DFT results

At the DD-RSH-CAM level, Ni on Mg's site in MgZnO2 in Pmc21 (an ordered alloy) (remark: this charge state isn't settled) shows a distance between Ni and its nearest neighbor O in the 0 charge state of 1.98 angstrom and an off-center displacement of Ni (charge state 0) of 0.04 angstrom.